{"compound": "ZnPS3", "system": "neutral point defect V_S (site 2 of 3) in a sheet, 30-atom cell", "method": "r²SCAN+D3(BJ)-ATM", "calculated widest gap near the Fermi level [eV]": 2.949, "calculated gap between filled and empty levels [eV]": 2.949}
{"compound": "BaSiO3", "space_group": "P212121", "system": "point defect Lu_Ba, 12.5% Lu", "method": "hybrid DFT (HSE06)", "calculated widest gap near the Fermi level [eV]": 5.486, "calculated gap between filled and empty levels [eV]": 0.000}
{"compound": "CdHg3S2Te2", "space_group": "Amm2", "system": "neutral Te vacancy (next to 4 Hg), 32-atom cell", "method": "hybrid DFT (HSE06)", "calculated widest gap near the Fermi level [eV]": 1.228, "calculated gap between filled and empty levels [eV]": 1.228}
{"compound": "ordered Cd0.6Zn0.4Se0.2Te0.8", "space_group": "F222", "system": "point defect Br_Te (next to 2 Cd and 2 Zn), 1 in 12", "method": "DFT-PBEsol", "calculated widest gap near the Fermi level [eV]": 0.554, "calculated gap between filled and empty levels [eV]": 0.000}
{"compound": "ZnMnSiO5", "space_group": "P-1", "method": "hybrid DFT (HSE06)", "remark": "not the ground state", "calculated widest gap near the Fermi level [eV]": 3.032, "calculated gap between filled and empty levels [eV]": 3.032, "largest spin moment on one atom [μB]": 2.758}
{"compound": "Cu2CdSnS2Se2", "space_group": "Fmm2", "method": "BLYP", "calculated widest gap near the Fermi level [eV]": 0.505, "calculated gap between filled and empty levels [eV]": 0.060}
{"compound": "Al4CO4", "space_group": "Cmc21", "system": "point defect Nb_Al (site 3 of 3), 4.17% Nb", "method": "HISS", "remark": "doubtful", "calculated widest gap near the Fermi level [eV]": 2.698}
{"compound": "hexagonal Rb2GeF6", "space_group": "P63mc", "method": "r²SCAN+D3(BJ)", "calculated widest gap near the Fermi level [eV]": 7.189, "calculated gap between filled and empty levels [eV]": 7.189}
{"compound": "grossite (CaAl4O7)", "system": "point defect Fe_Al (site 2 of 2), 1 in 16", "method": "hybrid DFT (HSE06)", "calculated widest gap near the Fermi level [eV]": 4.733, "calculated gap between filled and empty levels [eV]": 4.733, "net spin moment of the cell [μB]": 5, "largest spin moment on one atom [μB]": 3.953}
{"compound": "W2MoSe2Te4", "space_group": "P-6m2", "system": "neutral point defect Se_Te (site 1 of 2), 36-atom cell", "method": "hybrid DFT (HSE06)", "calculated widest gap near the Fermi level [eV]": 0.421, "calculated gap between filled and empty levels [eV]": 0.421}
{"compound": "In6GaN7", "space_group": "Imm2", "system": "neutral Ga interstitial, 28-atom cell", "method": "hybrid DFT (HSE06)", "calculated widest gap near the Fermi level [eV]": 0.233, "calculated gap between filled and empty levels [eV]": 0.000}
{"compound": "wurtzite BP", "system": "point defect Se_B, 1 in 36", "method": "hybrid DFT (HSE06)", "remark": "doubtful", "calculated widest gap near the Fermi level [eV]": 0.229, "experiment": "undoped BP (phase not stated): band gap = 2.1 eV (indirect, approximate)"}
{"compound": "β-SrCN2", "space_group": "R-3m", "method": "hybrid DFT (HSE06)", "calculated widest gap near the Fermi level [eV]": 4.393, "calculated gap between filled and empty levels [eV]": 4.393}
{"compound": "Bi2Si3O9", "space_group": "P63/m", "method": "DFT (r2SCAN)", "calculated widest gap near the Fermi level [eV]": 4.090, "calculated gap between filled and empty levels [eV]": 4.090}
{"compound": "Rb2NaMnH6", "space_group": "P-3m1", "system": "neutral Mn vacancy, 60-atom cell", "method": "DFT (r2SCAN)", "calculated widest gap near the Fermi level [eV]": 1.568, "calculated gap between filled and empty levels [eV]": 0.027}
{"compound": "CuMoO4-III", "space_group": "P-1", "system": "Hf substituting for Cu, 1 in 4", "method": "hybrid DFT (HSE06)", "remark": "not the ground state; doubtful", "calculated widest gap near the Fermi level [eV]": 0.534}
{"compound": "AgCu2PS4", "space_group": "Pmn21", "system": "point defect Mn_Ag, 1 in 4", "method": "DD-r²SCANH", "calculated widest gap near the Fermi level [eV]": 1.183, "calculated gap between filled and empty levels [eV]": 0.819, "net spin moment of the cell [μB]": 4, "largest spin moment on one atom [μB]": 4.142}
{"compound": "MgHgZn4Te6", "space_group": "Cm", "system": "neutral point defect Hg_i, 36-atom cell", "method": "hybrid DFT (HSE06)", "calculated widest gap near the Fermi level [eV]": 1.328, "calculated gap between filled and empty levels [eV]": 1.328}
{"compound": "ordered Hf0.75Zr0.25S1.75Se0.25", "space_group": "Pm", "system": "neutral point defect V_S (site 4 of 7), 24-atom cell", "method": "rVV10", "remark": "doubtful", "calculated widest gap near the Fermi level [eV]": 0.321}
{"compound": "ordered SnPtS3.5Te0.5", "space_group": "Cm", "system": "neutral point defect V_S (site 5 of 5), 24-atom cell", "method": "B3LYP", "calculated widest gap near the Fermi level [eV]": 0.989, "calculated gap between filled and empty levels [eV]": 0.989}
{"compound": "NiSO4", "space_group": "Cmcm", "system": "neutral point defect O_i, 48-atom cell", "method": "hybrid DFT (HSE06)", "remark": "not the ground state", "calculated widest gap near the Fermi level [eV]": 4.341, "calculated gap between filled and empty levels [eV]": 4.341, "net spin moment of the cell [μB]": 16, "largest spin moment on one atom [μB]": 1.783}
{"compound": "InCuFe2Se4", "space_group": "I-42m", "system": "Hg substituting for In, 1 in 4", "method": "hybrid DFT (HSE06)", "remark": "doubtful: the run may have ended in a false, metastable or unconverged electronic or spin state", "calculated widest gap near the Fermi level [eV]": 1.442, "calculated gap between filled and empty levels [eV]": 0.000}
{"compound": "Y2TaNbO8", "space_group": "Cm", "method": "hybrid DFT (HSE06)", "calculated widest gap near the Fermi level [eV]": 5.080, "calculated gap between filled and empty levels [eV]": 5.080}
{"compound": "Mg2Zn6S2Te5I", "space_group": "Cm", "system": "far pair", "method": "hybrid DFT (HSE06)", "remark": "doubtful", "calculated widest gap near the Fermi level [eV]": 1.752}